DFT results

r2SCAN predicts that monoclinic Au1 Ca4 Cu3 Ga2 (Cm) has a mean bond length at the Cu site for 10-fold coordination of 2.896 Å and a mean bond length at the Au site for 10-fold coordination of 2.935 Å.